| Crystal | Space group | Case | Theory | Remark | Energy of formation [eV] |
|---|---|---|---|---|---|
| Ge1 Se8 Si2 Sn1 | C2, monoclinic | neutral missing tin atom (VSn), 48-atom supercell, referenced to the pure elements | PET-OMat-S (machine-learned potential) | - | 3.55 |
| Nb1 Te4 W1 | P-3m1, trigonal | neutral missing tellurium atom (VTe) (site 4 of 4), 48-atom supercell, referenced to the pure elements | HSE06 | doubtful: it includes the strain energy of another functional's geometry | 1.55 |
| FrLiPo | P4/nmm | neutral H interstitial, 24-atom cell, from the pure elements | PBEsol | - | 1.81 |
| Ca1 La1 Mg2 | Fm-3m, cubic | neutral missing calcium atom (VCa), 32-atom supercell, referenced to the pure elements | HSE06 | doubtful: it includes the strain energy of another functional's geometry | 1.94 |
| Nb5 P8 Ta3 | Amm2, orthorhombic | neutral tantalum-on-niobium antisite (TaNb) (site 2 of 4), 32-atom supercell, referenced to the pure elements | BEEF-vdW | - | 0.15 |
| As1 Cu3 Te4 | I-42m, tetragonal | neutral carbon in an interstitial position (C_i), 32-atom supercell, referenced to the pure elements | PBEsol | - | 3.31 |
| Ti2Ga5 | P4/mbm | neutral Ga-on-Ti antisite, 42-atom cell, Ga-rich | PET-OMat-S (machine-learned potential) | - | 0.15 |
| C2 Hf5 N4 Zr1 | P-3m1, trigonal | neutral missing hafnium atom (VHf) (site 2 of 3), 36-atom supercell, referenced to the pure elements | SevenNet-l3i5 (machine-learned potential) | - | 2.35 |
| As3 Nb1 P3 Ta5 | P3m1, trigonal | neutral missing arsenic atom (VAs) (site 2 of 3), 36-atom supercell, referenced to the pure elements | r2SCAN+D3(BJ) | - | 4.21 |
| Hf1 S2 Se2 Zr1 | P2_1/m, monoclinic | neutral zirconium-on-hafnium antisite (ZrHf), 24-atom supercell, referenced to the pure elements | PET-OMat-S (machine-learned potential) | doubtful: it includes the strain energy of another functional's geometry | 0.04 |
| Mg2 S4 Se1 Zn3 | Imm2, orthorhombic | neutral missing sulfur atom (VS) (site 4 of 4), 30-atom supercell, referenced to the pure elements | r2SCAN | - | 4.20 |
| L12 MnPd3 | - | neutral missing manganese atom (VMn), manganese-rich, 32 atoms/cell | r2SCAN | - | 2.72 |